According to r2SCAN, niobium dissolved at low concentration in B20 CoSi (remark: it replaces Si; with a chemical potential of -0.96 eV for the replaced atom) has a solution energy relative to the elemental solute of 0.75 eV.

At the r2SCAN level, phosphorus dissolved at low concentration in Ti₅Si [R32] (remark: it replaces Si; with a chemical potential of -2.14 eV for the replaced atom) shows a solution energy relative to the elemental solute of -2.67 eV.

At the r2SCAN level, palladium dissolved at low concentration in orthorhombic Ni₂Si (remark: it replaces Ni; with a chemical potential of -0.64 eV for the replaced atom) shows a solution energy relative to the elemental solute of -0.45 eV.

According to r2SCAN, a dilute As solute in Ti4GeSi7 [I212121] (remark: it replaces Ge; with a chemical potential of 0.0 eV for the replaced atom) has a solution energy relative to the elemental solute of -0.39 eV.

According to r2SCAN, a dilute Nb solute in LaAsS [Pnma] (remark: it replaces La; with a chemical potential of -4.53 eV for the replaced atom) has a solution energy relative to the elemental solute of 0.19 eV.

According to r2SCAN, zirconium dissolved at low concentration in orthorhombic MnCoGe (remark: it replaces Mn; with a chemical potential of -0.31 eV for the replaced atom) has a solution energy relative to the elemental solute of -1.14 eV.

According to r2SCAN, manganese dissolved at low concentration in TbRhZn [Pnma] (remark: it replaces Zn; with a chemical potential of -0.47 eV for the replaced atom) has a solution energy relative to the elemental solute of -0.01 eV.

According to r2SCAN, a dilute Sn solute in D023 MnPd3 [I4/mmm] (remark: it replaces Mn; with a chemical potential of -1.28 eV for the replaced atom) has a solution energy relative to the elemental solute of -1.77 eV.

According to r2SCAN, dilute N_S in Cu₂GeS₃ [Imm2] (remark: with a chemical potential of -0.6 eV for the replaced atom) has a solution energy relative to the elemental solute of 0.93 eV.

According to r2SCAN, dilute B_Si in 3R-CaSi₂ (remark: with a chemical potential of -0.07 eV for the replaced atom) has a solution energy relative to the elemental solute of 1.03 eV.

According to r2SCAN, a dilute B solute on Si's site in Zr2Fe3Si [P63/mmc] (remark: with a chemical potential of -1.6 eV for the replaced atom) has a solution energy relative to the elemental solute of 0.45 eV.

According to r2SCAN, hafnium dissolved at low concentration in Ti₃SiC₂ MAX phase (remark: it replaces Ti; with a chemical potential of -1.5 eV for the replaced atom) has a solution energy relative to the elemental solute of -1.30 eV.

At the r2SCAN level, vanadium dissolved at low concentration in orthorhombic Ni₂Ge (remark: it replaces Ni; with a chemical potential of -0.19 eV for the replaced atom) shows a solution energy relative to the elemental solute of -0.03 eV.

At the r2SCAN level, dilute O_N in Nb₃Cr₃N [Fd3̄m] (remark: with a chemical potential of -3.16 eV for the replaced atom) shows a solution energy relative to the elemental solute of -4.25 eV.

At the r2SCAN level, ruthenium dissolved at low concentration in Co₂FeAl [Fm3̄m] (remark: it replaces Co; with a chemical potential of -0.45 eV for the replaced atom) shows a solution energy relative to the elemental solute of -0.28 eV.

According to r2SCAN, a dilute Sn solute in Pt [Fm-3m] (remark: it replaces Pt) has a solution energy relative to the elemental solute of -1.39 eV, a ΔH_sol at saturation of 0.18 eV, a misfit volume ΔV of 3.7 Å³ per solute atom and an E_bind of the solute with its most strongly bound neighboring vacancy of 0.19 eV.

According to r2SCAN, lanthanum dissolved at low concentration in Cu₃Ag [P4/mmm] (remark: it replaces Ag; with a chemical potential of 0.0 eV for the replaced atom) has a solution energy relative to the elemental solute of 0.89 eV.

At the r2SCAN level, zirconium dissolved at low concentration in η-AuSn₄ [Ccce] (remark: it replaces Sn; with a chemical potential of 0.0 eV for the replaced atom) shows a solution energy relative to the elemental solute of -0.66 eV.

According to r2SCAN, cobalt dissolved at low concentration in TaB [Cmcm] (remark: it replaces B; with a chemical potential of -1.6 eV for the replaced atom) has a solution energy relative to the elemental solute of 0.94 eV.

According to r2SCAN, gold dissolved at low concentration in ε-FeSi [P2₁3] (remark: it replaces Fe; with a chemical potential of -0.26 eV for the replaced atom) has a solution energy relative to the elemental solute of 1.64 eV.

At the r2SCAN level, ruthenium dissolved at low concentration in LaRh₃Si₂ [Imma] (remark: it replaces Rh; with a chemical potential of -1.06 eV for the replaced atom) shows a solution energy relative to the elemental solute of -0.38 eV.

At the r2SCAN level, tantalum dissolved at low concentration in ThRh₂Ge₂ [I4/mmm] (remark: it replaces Rh; with a chemical potential of -0.97 eV for the replaced atom) shows a solution energy relative to the elemental solute of 0.43 eV.

According to r2SCAN, a dilute Al solute in Ti3SiN [Cmcm] (remark: it replaces Si; with a chemical potential of -2.0 eV for the replaced atom) has a solution energy relative to the elemental solute of -0.85 eV.

At the r2SCAN level, a dilute Rh solute in τ-MnAl [P4/mmm] (remark: it replaces Mn; with a chemical potential of -0.49 eV for the replaced atom) shows a solution energy relative to the elemental solute of -1.68 eV.

According to r2SCAN, tantalum dissolved at low concentration in TiW₇ [Im3̄m] (remark: it replaces Ti; with a chemical potential of -0.34 eV for the replaced atom) has a solution energy relative to the elemental solute of -0.40 eV.

According to r2SCAN, a dilute Si solute in SmRhSn [P-62m] (remark: it replaces Sn; with a chemical potential of -1.19 eV for the replaced atom) has a solution energy relative to the elemental solute of -1.09 eV.

At the r2SCAN level, gold dissolved at low concentration in Nb (remark: it replaces Nb) shows a solution energy relative to the elemental solute of -0.80 eV, a ΔH_sol at saturation of -0.17 eV, a misfit volume ΔV of -2.3 Å³ per solute atom and an E_bind of the solute with its most strongly bound neighboring vacancy of 0.34 eV.

According to r2SCAN, a dilute B solute on Si's site in Co2FeSi [Fm-3m] (remark: with a chemical potential of -1.23 eV for the replaced atom) has a solution energy relative to the elemental solute of 0.69 eV.

At the r2SCAN level, tantalum dissolved at low concentration in LiYbSb [Pnma] (remark: it replaces Yb; with a chemical potential of -1.77 eV for the replaced atom) shows a solution energy relative to the elemental solute of 2.47 eV.

According to r2SCAN, iron dissolved at low concentration in beta-Mo₂N (remark: it replaces Mo; with a chemical potential of 0.0 eV for the replaced atom) has a solution energy relative to the elemental solute of 0.53 eV.

At the r2SCAN level, ruthenium dissolved at low concentration in β-Ta₂N (remark: it replaces Ta; with a chemical potential of -0.39 eV for the replaced atom) shows a solution energy relative to the elemental solute of 1.86 eV.

According to r2SCAN, niobium dissolved at low concentration in EuZrSe₃ [Pnma] (remark: it replaces Zr; with a chemical potential of -3.01 eV for the replaced atom) has a solution energy relative to the elemental solute of -0.72 eV.